First-principles data

At the r2SCAN+rVV10 level, WMoO₆ [No. 26] (+1% [010] uniaxial strain) shows a computed E_gap of 1.91 eV.
At the PBEsol level, LaCuOS [P4/nmm] (+2% biaxial strain in the (001) plane, other dimensions held) shows an energy relative to the unstrained structure of 8.859 meV atom⁻¹ and a ⟨σ∥⟩ (tension positive) of 4.375 GPa.
At the PBEsol level, LaSnAlTiO₆ [No. 216] (-1.2% [001] uniaxial strain) shows an energy relative to the unstrained structure of 1.340 meV atom⁻¹ and a longitudinal stress in uniaxial tension (+) or compression (−) of -3.086 GPa.
At the PBEsol level, PZT 50/50 [No. 123] shows an elastic constant C13 of 106.0 GPa, an elastic constant C33 of 317.1 GPa and an elastic constant C44 of 78.06 GPa.
According to MACE-MPA-0 (machine-learned potential), PdPt₃ [No. 166] has an incompressibility of 227 GPa.
According to rVV10, SrAl₂HfO₆ [No. 155] (P = 16 GPa) (remark: doubtful) has a harmonic average of the effective mass of holes over crystal directions of 1.083 mₑ.
According to PBEsol+D3, Cu2PBr [P3m1] (remark: doubtful: it includes the strain energy of another functional's geometry) has a formation energy of -0.08 eV/atom.
According to PBEsol, NaH2OCl [Cmcm] (at 1.5 GPa) has a maximum first-shell O–neighbour separation r_max of 0.995 angstrom and a volume change of -5.628 %.
At the PBE level, MgO [Fm-3m] shows a relative energy vs. the R3̄m polymorph of -60.04 meV atom⁻¹.
At the r²SCAN level, K₂NaCl₃ [No. 139] (-1% equibiaxial strain in (001)) shows an average electron effective mass of 0.45 mₑ.
At the PBEsol level, AlZr₂NbO₈ [No. 82] shows a computed E_gap of 2.96 eV.
At the HSE06 level, Ge₆SSe₃Te₂ [No. 12] shows a computed direct gap Eg,dir of 0.251 eV.